DFT results

clean Si(001)-2×1, strained by −3.0% in its plane, neutral N atom on Si's site, 2.22 nm² cell by r²SCAN+rVV10 (remark: includes a rearrangement of the surface; the dopant has lost some of that site's bonds) -> avg. N-host bond length (N in atomic layer 2) 1.81 Å
Ag at the Σ5 (001) twist grain boundary in fcc Ir, one solute atom per 0.74 nm² by RPBE (remark: the same calculation in r2SCAN missed its lab check) -> lowest segregation energy, referenced to a substitutional site in bulk Ir (negative values favour segregation) -0.85 eV
w-AlN with 6.25% Si and 2.08% compensating vacancies on the cation sublattice, uniform switching path through layered-hexagonal, (0001) film, ε_biax = 0%, one quasirandom Al44Si3N48 cell by DFT-LDA (remark: the same calculation in r2SCAN+rVV10 missed its lab check; real films switch at far lower fields) -> intrinsic coercive field from the maximum slope of the switching path, forward 35.1 MV/cm, intrinsic coercive field from the maximum slope of the switching path, backward 35.0 MV/cm
0°-aligned (parallel) bilayer of MgBr2 on its sliding path from AbC–AbC to AbC–BcA stacking, registry given bottom first, anions in caps by r²SCAN+rVV10 -> a (fixed at the monolayer value) 3.821 Å
amorphous 1:3:6 indium-gallium-zinc oxide, Zn atom (bonded to 4 O; 3.69 Å from the defect) at interstitial H (charge -1; as a hydroxyl; nearest metals Zn at 2.6 Å, Zn at 2.7 Å, Zn at 2.9 Å, Ga at 3.0 Å and In at 3.2 Å) by r2SCAN meta-GGA (remark: not checked against measurements; a learned potential made the glass; it may ionize in a larger cell; metals trap two of the electrons, and in HSE06 such forms are almost never as stable as charge +1; without the cell's charged background, about 0.2 eV higher per unit of positive charge; with the core hole its sign may differ) -> initial-state Zn 1s binding energy relative to the average for zinc in the defect-free film -0.42 eV, initial-state ΔBE(Zn 1s) vs. the same atom without the defect 0.00 eV
cubic (zinc blende) Al0.75Sc0.25N with 2.08% cation substitution by Si and 2.08% anion substitution by C, zero stress, one Al35Sc12SiCN47 special quasirandom structure (SQS) by r²SCAN+rVV10 (remark: not checked against measurements) -> a-axis lattice constant 4.489 Å
zinc-blende GaAs (F-43m), Si on As's site next to a vacancy of Ga, net spin 0 μB at charge 0 and 1 μB at charge -1 by r2SCAN meta-GGA (remark: it has rearranged away from the named sites; the same atoms are lower as another defect; one charge is never the lowest (negative U); one vibration describes it poorly; such barriers missed their lab check, and real ones can be far lower) -> classical electron-capture energy barrier from the crossing of the configuration-coordinate curves, initial charge 0 0.00 eV
Si-substituted rutile GeO2 (P42/mnm) ([Si] = 7.5×10²⁰ cm⁻³, 2.08% of Ge sites), without spin-orbit coupling, periodic arrangement of neutral dopant atoms, undoped bulk r2SCAN cell dimensions by r2SCAN meta-GGA (remark: not checked against measurements) -> theoretical bandgap of the undoped material 2.453 eV, theoretical bandgap from the top of the filled bands to the bottom of the empty bands in the doped cell, on the sampled k-mesh 2.453 eV
(0001) face of beta-Si3N4 bearing 6.0 NH2 and 6.0 NH species per square nanometre, intact adsorbed H2O2, surface coverage 0.67 nm⁻² by r²SCAN on r²SCAN+rVV10 geometries -> adsorbate-induced VL shift vs. the surface before adsorption 0.63 eV
O-site C complexed with added H near the boundary between amorphous Al2O3 and the (001) face of bixbyite In2O3, in the bixbyite In2O3 region, d = 6.2 Å from interface 1 by r2SCAN meta-GGA (remark: one site in one model; includes a wider rearrangement of the stack; an unsure charge correction; its depth differs with its charge; the passivant doesn't stay bonded at the defect; not checked against measurements) -> binding energy (positive if bound) relative to interstitial H 7.3 Å into the bixbyite In2O3 (Fermi level at the VBM of bixbyite In2O3) -0.91 eV, binding energy (positive if bound) relative to interstitial H 7.3 Å into the bixbyite In2O3 (Fermi level at mid-gap of bixbyite In2O3) -0.91 eV
monoclinic HfO2 (No. 14), nearest-neighbor W_Hf–Y_Hf pair, charge 0, spin 1/2, about C1 symmetry, nucleus: O with 1 W at 1.93 Å and 2 Hf at 2.16 to 2.17 Å, 1.93 Å from the atom with the most spin by HSE06 hybrid DFT -> a_iso(¹⁷O) 3.68 MHz, axial component of the ¹⁷O hyperfine tensor, (A∥ − A_iso)/2 -5.57 MHz, site spin magnetisation (Voronoi-cell integration) 0.028 electrons, net s-electron spin within the atom's projector augmented-wave sphere -0.001 electrons, l = 1 component of the spin population in the atom's PAW sphere 0.001 electrons
H_i defect in amorphous In-Zn oxide, cation ratio In:Zn = 2:1, mean over 8 sites with 3 In around the hydroxyl's O, Fermi level at the conduction band minimum, against ½H2 by HSE06 hybrid DFT (remark: a learned potential made the glass; not checked against measurements) -> E^f (q = +1) -1.20 eV